Calculated properties

methylated amorphous SiO2 (a model of SiOCH), with 2.8 Si-CH3 and 1.4 OH per nm², HfCl4 adsorbed, 1.45 nm² cell | ωB97M-V//r2SCAN+rVV10 (remark: not checked against measurements; one patch of a glass that a learned potential made; the slab may have a lower form) | molecular adsorption energy (negative if bound) -1.10 eV